Calculations on tetragonal (P42/nmc) ZrO2 with Y on 6.25% of the cation sites and compensating vacancies on 1.56% of the O sites (clamped to the polar phase's (001) plane at 0% biaxial strain, in its own lowest orientation, one quasi-random Zr30Y2O63 cell) with DFT (LDA) (remark: the same calculation in r2SCAN+rVV10 missed its lab check) yield a mean static permittivity (at fixed strain) of 40.6, a static permittivity normal to the film (at fixed strain, with its fourfold axis in the film's plane) of 50.2, a lowest principal static permittivity (at fixed strain) of 21.7, a middle principal static permittivity (at fixed strain) of 47.0 and a highest principal static permittivity (at fixed strain) of 53.1. With DFT (r2SCAN), we obtain for Lu-doped monoclinic Hf0.5Zr0.5O2 (P21/c) with Lu on 12.5% of cation sites and charge-compensating vacancies on 3.12% of O sites (relaxed lattice parameters and positions (zero stress), one Hf14Zr14Lu4O62 SQS, no configurational averaging) a mean static permittivity (at fixed strain) of 17.9, a lowest principal static permittivity (at fixed strain) of 15.3, a middle principal static permittivity (at fixed strain) of 18.4 and a highest principal static permittivity (at fixed strain) of 19.9. With r2SCAN+rVV10, we obtain for polar orthorhombic (Pca21) ZrO2 with N on 3.12% of the anion sites and compensating vacancies on 1.56% of the O sites ((001) film at -2% biaxial strain, Zr32O61N2 cell) (remark: not checked against measurements) a mean static permittivity (at fixed strain) of 23.5, a static permittivity normal to the film (at fixed strain) of 26.7, a mean optical permittivity of 5.15, a static permittivity along the long axis a (at fixed strain) of 20.2, a static permittivity along b (at fixed strain) of 23.6 and a static permittivity along the polar axis c (at fixed strain) of 26.7. With DFT (LDA), we obtain for polar orthorhombic (Pca21) ZrO2 with In on 6.25% of the cation sites and Ta on 6.25% of the cation sites (stress-free, one quasi-random Zr28In2Ta2O64 cell) a mean static permittivity (at fixed strain) of 24.5, a static permittivity along the long axis a (at fixed strain) of 21.3, a static permittivity along b (at fixed strain) of 26.8 and a static permittivity along the polar axis c (at fixed strain) of 25.5. Calculations on m-ZrO2 (P21/c) with 12.5 cat.% Ce clustered on adjacent cation sites (Zr28Ce4O64 cell at its equilibrium lattice parameters) with r2SCAN+rVV10 yield a mean static permittivity (at fixed strain) of 21.6, a lowest principal static permittivity (at fixed strain) of 18.1, a middle principal static permittivity (at fixed strain) of 22.4 and a highest principal static permittivity (at fixed strain) of 24.3. With r2SCAN+rVV10, we obtain for Cr-doped tetragonal (P42/nmc) Hf0.5Zr0.5O2 with Cr on 12.5% of cation sites and compensating vacancies on 3.12% of O sites (relaxed lattice parameters and positions (zero stress), one Hf14Zr14Cr4O62 SQS, no configurational averaging) (remark: this method missed its lab check; the tetragonal cell is distorted, and is tetragonal only on average) a mean static permittivity (at fixed strain) of 29.8, a lowest principal static permittivity (at fixed strain) of 21.6, a middle principal static permittivity (at fixed strain) of 33.6 and a highest principal static permittivity (at fixed strain) of 34.2. With DFT-PBEsol, we obtain for TiO2 (rutile) ((100) film strained 25% of the way to the lattice of RhO2, space group Pnn2, the ideal rutile cell's axes, single domain at 0 K and fixed strain) (remark: the same calculation in r2SCAN+rVV10 missed its lab check; functionals disagree on whether it's polar; the cell is polar, so this may be a frozen ferroelectric's response; undoped rutile TiO2 comes out much too soft) a mean static permittivity of 394, a static permittivity normal to the film of 339, a static permittivity along a of 339, a static permittivity along b of 308 and a static permittivity along c of 530. Calculations on Pca21-phase Hf0.5Zr0.5O2 with silicon on 3.12% of its cation sites and charge-uncompensated vacancies on 1.56% of its O sites (relaxed lattice parameters and positions (zero stress), one Zr16Hf15SiO63 SQS, no configurational averaging) with DFT (LDA) (remark: not checked against measurements) yield a mean static permittivity (at fixed strain) of 23.0, a mean optical permittivity of 5.49, a static permittivity along the long axis a (at fixed strain) of 20.5, a static permittivity along b (at fixed strain) of 25.0 and a static permittivity along the polar axis c (at fixed strain) of 23.5. With DFT (LDA), we obtain for TiO2 anatase (film with 0% biaxial strain in the (100) plane, I41/amd symmetry, ideal anatase crystal frame, single-domain state at constant strain and 0 K) (remark: the same calculation in r2SCAN+rVV10 missed its lab check) a mean static permittivity of 44.7, a static permittivity normal to the film of 53.3, a static permittivity along a of 53.3, a static permittivity along b of 53.4 and a static permittivity along c of 27.4. With r2SCAN+rVV10, we obtain for Mg-doped monoclinic HfO2 (P21/c) with Mg on 6.25% of cation sites and charge-compensating vacancies on 3.12% of O sites (relaxed lattice parameters and positions (zero stress), one Hf30Mg2O62 SQS, no configurational averaging) a mean static permittivity (at fixed strain) of 16.5, a lowest principal static permittivity (at fixed strain) of 14.3, a middle principal static permittivity (at fixed strain) of 17.1 and a highest principal static permittivity (at fixed strain) of 18.1. Calculations on ZrO2 in the tetragonal P42/nmc structure with V replacing 12.5% of the cations and N replacing 6.25% of the anions (relaxed lattice parameters and positions (zero stress), one Zr28V4O60N4 SQS, no configurational averaging) with DFT-PBEsol (remark: the same calculation in r2SCAN+rVV10 missed its lab check; the tetragonal cell is distorted, and is tetragonal only on average) yield a mean static permittivity (at fixed strain) of 36.5, a lowest principal static permittivity (at fixed strain) of 21.6, a middle principal static permittivity (at fixed strain) of 39.8 and a highest principal static permittivity (at fixed strain) of 48.1. With r2SCAN+rVV10, we obtain for dual cation-doped m-ZrO2 (P21/c) with Al on 6.25% and Gd on 6.25% of cation sites and charge-compensating vacancies on 3.12% of O sites (relaxed lattice parameters and positions (zero stress), one Zr28Al2Gd2O62 SQS, no configurational averaging) a mean static permittivity (at fixed strain) of 19.7, a lowest principal static permittivity (at fixed strain) of 17.3, a middle principal static permittivity (at fixed strain) of 20.3 and a highest principal static permittivity (at fixed strain) of 21.4. Calculations on rutile-phase TiO2 with 1 beryllium substituted for titanium and 1 interstitial beryllium for every 8 formula units (lowest-energy configuration found, relaxed to zero stress, space group P1, ideal rutile axes with a ≤ b, single domain at 0 K and constant strain) with r2SCAN+rVV10 with PBEsol's Born charges and ε∞ (remark: this method missed its lab check; the rutile cell is partly reconstructed; the cell is polar, so this may be a frozen ferroelectric's response; undoped rutile TiO2 comes out much too soft) yield a mean static permittivity of 138, a static permittivity along a of 157, a static permittivity along b of 195 and a static permittivity along c of 62.7. With r2SCAN+rVV10, we obtain for ZrO2 with the monoclinic P21/c structure and dual cation substitution by La (12.5%) and Ta (12.5%) (relaxed lattice parameters and positions (zero stress), one Zr24La4Ta4O64 SQS, no configurational averaging) a mean static permittivity (at fixed strain) of 22.6, a lowest principal static permittivity (at fixed strain) of 17.7, a middle principal static permittivity (at fixed strain) of 24.0 and a highest principal static permittivity (at fixed strain) of 26.1. Calculations on monoclinic (P21/c) HfO2 with Cd on 3.12% of the cation sites and compensating vacancies on 1.56% of the O sites (stress-free, one quasi-random Hf31CdO63 cell) with hybrid DFT (HSE06) yield a mean static permittivity (at fixed strain) of 16.8, a lowest principal static permittivity (at fixed strain) of 14.4, a middle principal static permittivity (at fixed strain) of 17.5 and a highest principal static permittivity (at fixed strain) of 18.7. Calculations on W:Hf0.5Zr0.5O2, tetragonal P42/nmc, 6.25% cation-site substitution with 3.12% cation-site vacancies as charge compensation (relaxed lattice parameters and positions (zero stress), one Zr15Hf14W2O64 SQS, no configurational averaging) with DFT (LDA) (remark: the same calculation in r2SCAN+rVV10 missed its lab check; the tetragonal cell is distorted, and is tetragonal only on average) yield a mean static permittivity (at fixed strain) of 36.9, a lowest principal static permittivity (at fixed strain) of 24.0, a middle principal static permittivity (at fixed strain) of 39.5 and a highest principal static permittivity (at fixed strain) of 47.3. Calculations on polar orthorhombic (Pca21) Hf0.5Zr0.5O2 with Lu on 18.8% of the cation sites and compensating vacancies on 4.69% of the O sites (relaxed lattice parameters and positions (zero stress), one Hf13Zr13Lu6O61 SQS, no configurational averaging) with hybrid DFT (HSE06) (remark: the polar phase is strongly distorted) yield a mean static permittivity (at fixed strain) of 23.5, a static permittivity along the long axis a (at fixed strain) of 20.6, a static permittivity along b (at fixed strain) of 23.8 and a static permittivity along the polar axis c (at fixed strain) of 26.1. With r2SCAN+rVV10, we obtain for monoclinic (P21/c) ZrO2 with Co on 9.38% of the cation sites and compensating vacancies on 4.69% of the O sites (stress-free, one quasi-random Zr29Co3O61 cell) a mean static permittivity (at fixed strain) of 18.8, a lowest principal static permittivity (at fixed strain) of 16.5, a middle principal static permittivity (at fixed strain) of 19.5 and a highest principal static permittivity (at fixed strain) of 20.3. Calculations on tetragonal (P42/nmc) ZrO2 co-doped with Al on 12.5% and Ti on 6.25% of the cation sites, with compensating vacancies on 3.12% of the O sites (relaxed lattice parameters and positions (zero stress), one Zr26Al4Ti2O62 SQS, no configurational averaging) with DFT (LDA) (remark: the same calculation in r2SCAN+rVV10 missed its lab check) yield a mean static permittivity (at fixed strain) of 33.4, a lowest principal static permittivity (at fixed strain) of 22.5, a middle principal static permittivity (at fixed strain) of 37.2 and a highest principal static permittivity (at fixed strain) of 40.5. With r2SCAN+rVV10, we obtain for tetragonal (P42/nmc) HfO2 co-doped with 12.5 at.% La and 12.5 at.% Ta (cation basis) (relaxed lattice parameters and positions (zero stress), one Hf24La4Ta4O64 SQS, no configurational averaging) (remark: this method missed its lab check; the tetragonal cell is distorted, and is tetragonal only on average) a mean static permittivity (at fixed strain) of 34.6, a lowest principal static permittivity (at fixed strain) of 21.6, a middle principal static permittivity (at fixed strain) of 38.8 and a highest principal static permittivity (at fixed strain) of 43.5. With r2SCAN+rVV10, we obtain for tetragonal (P42/nmc) ZrO2 co-doped with 6.25 at.% La and 6.25 at.% V (cation basis) (relaxed lattice parameters and positions (zero stress), one Zr28La2V2O64 SQS, no configurational averaging) (remark: this method missed its lab check) a mean static permittivity (at fixed strain) of 37.8, a lowest principal static permittivity (at fixed strain) of 24.2, a middle principal static permittivity (at fixed strain) of 44.0 and a highest principal static permittivity (at fixed strain) of 45.1. With hybrid DFT (HSE06), we obtain for monoclinic (P21/c) ZrO2 with Y on 6.25% of the cation sites, Ge on 3.12% of the cation sites and compensating vacancies on 1.56% of the O sites (stress-free, one quasi-random Zr29Y2GeO63 cell) a mean static permittivity (at fixed strain) of 19.1, a lowest principal static permittivity (at fixed strain) of 16.4, a middle principal static permittivity (at fixed strain) of 19.6 and a highest principal static permittivity (at fixed strain) of 21.1. With DFT (LDA), we obtain for Sc-doped monoclinic HfO2 (P21/c) with Sc on 12.5% of cation sites and charge-compensating vacancies on 3.12% of O sites (on a (111) polar-phase template at +2% epitaxial strain, in its own energetically favored orientation, one Hf28Sc4O62 quasirandom configuration) (remark: not checked against measurements) a mean static permittivity (at fixed strain) of 18.1, a static permittivity normal to the film (at fixed strain, with its long axis at about 55° to the film's normal, its twofold axis at about 55° to the film's normal and the normal within its obtuse angle) of 19.1, a mean optical permittivity of 5.06, a lowest principal static permittivity (at fixed strain) of 15.6, a middle principal static permittivity (at fixed strain) of 19.3 and a highest principal static permittivity (at fixed strain) of 19.3. Calculations on Ni-doped tetragonal (P42/nmc) ZrO2 with Ni on 9.38% of cation sites and compensating vacancies on 4.69% of O sites (relaxed lattice parameters and positions (zero stress), one Zr29Ni3O61 SQS, no configurational averaging) with DFT (r2SCAN) (remark: the same calculation in r2SCAN+rVV10 missed its lab check; the tetragonal cell is distorted, and is tetragonal only on average) yield a mean static permittivity (at fixed strain) of 35.9, a lowest principal static permittivity (at fixed strain) of 26.0, a middle principal static permittivity (at fixed strain) of 33.8 and a highest principal static permittivity (at fixed strain) of 47.8. With DFT-PBEsol, we obtain for SrHfO3 crystallized in a perovskite lattice (film with +2% biaxial strain in the (111) plane, P21/c symmetry, pseudocubic frame with a ≤ b ≤ c, single-domain state at constant strain and 0 K) (remark: not checked against measurements) a mean static permittivity of 34.3, a static permittivity normal to the film of 29.9, a static permittivity along a of 32.9, a static permittivity along b of 32.9 and a static permittivity along c of 37.1. With DFT (LDA), we obtain for (Nb, N) co-substituted perovskite SrHfO3 (1 Nb on Hf sites and 1 N on O sites per 8 formula units) (0 K clamped monodomain response, lowest-energy atomic arrangement found, zero-stress geometry in P1, axes a_pc ≤ b_pc ≤ c_pc) (remark: the same calculation in r2SCAN+rVV10 missed its lab check; the cell is polar, so this may be a frozen ferroelectric's response) a mean static permittivity of 31.3, a static permittivity along a of 33.4, a static permittivity along b of 31.0 and a static permittivity along c of 29.5. Calculations on Hf0.5Zr0.5O2 with the monoclinic P21/c structure and dual cation substitution by Y (6.25%) and Ta (6.25%) (on a (001) polar-phase template at -2% epitaxial strain, in its own energetically favored orientation, one Hf14Zr14Y2Ta2O64 quasirandom configuration) with DFT (LDA) (remark: not checked against measurements) yield a mean static permittivity (at fixed strain) of 17.9, a static permittivity normal to the film (at fixed strain, with its long axis along the film's normal and its twofold axis in the film's plane) of 15.2, a mean optical permittivity of 5.19, a lowest principal static permittivity (at fixed strain) of 14.9, a middle principal static permittivity (at fixed strain) of 18.9 and a highest principal static permittivity (at fixed strain) of 20.0. Calculations on polar orthorhombic ZrO2 (space group Pca2₁) ((001) growth plane, +2% biaxial strain) with DFT (r2SCAN) (remark: not checked against measurements) yield a mean static permittivity (at fixed strain) of 28.6, a static permittivity normal to the film (at fixed strain) of 29.8, a mean optical permittivity of 5.03, a static permittivity along the long axis a (at fixed strain) of 22.6, a static permittivity along b (at fixed strain) of 33.3 and a static permittivity along the polar axis c (at fixed strain) of 29.8. With DFT (LDA), we obtain for Ti-substituted HfO2 (monoclinic, P21/c) with a Ti cation fraction of 18.8% (relaxed lattice parameters and positions (zero stress), one Hf26Ti6O64 SQS, no configurational averaging) a mean static permittivity (at fixed strain) of 20.2, a lowest principal static permittivity (at fixed strain) of 15.9, a middle principal static permittivity (at fixed strain) of 21.2 and a highest principal static permittivity (at fixed strain) of 23.6. With r2SCAN+rVV10, we obtain for Mn-doped tetragonal (P42/nmc) Hf0.5Zr0.5O2 with Mn on 3.12% of cation sites and compensating vacancies on 1.56% of O sites (relaxed lattice parameters and positions (zero stress), one Zr16Hf15MnO63 SQS, no configurational averaging) (remark: this method missed its lab check) a mean static permittivity (at fixed strain) of 60.4, a lowest principal static permittivity (at fixed strain) of 18.9, a middle principal static permittivity (at fixed strain) of 71.8 and a highest principal static permittivity (at fixed strain) of 90.5. Calculations on rutile TiO2 with 2 Al for Ti and 1 O vacancy in 16 formula units (lowest arrangement found, (110) film at +2% biaxial strain, space group Cm, the ideal rutile cell's axes a ≤ b, single domain at 0 K and fixed strain) with DFT (LDA) (remark: the same calculation in r2SCAN+rVV10 missed its lab check; the rutile cell can't hold a distortion that may lower it; for one orientation of the dopants; the cell is polar, so this may be a frozen ferroelectric's response; undoped rutile TiO2 comes out much too soft) yield a mean static permittivity of 220, a static permittivity normal to the film of 48.3, a static permittivity along a of 242, a static permittivity along b of 242 and a static permittivity along c of 176. Calculations on Mg-doped tetragonal (P42/nmc) HfO2 with Mg on 9.38% of cation sites and compensating vacancies on 4.69% of O sites (relaxed lattice parameters and positions (zero stress), one Hf29Mg3O61 SQS, no configurational averaging) with r2SCAN+rVV10 (remark: this method missed its lab check; the tetragonal cell is distorted, and is tetragonal only on average; nearer to cubic than to tetragonal) yield a mean static permittivity (at fixed strain) of 25.5, a lowest principal static permittivity (at fixed strain) of 23.5, a middle principal static permittivity (at fixed strain) of 24.1 and a highest principal static permittivity (at fixed strain) of 28.9.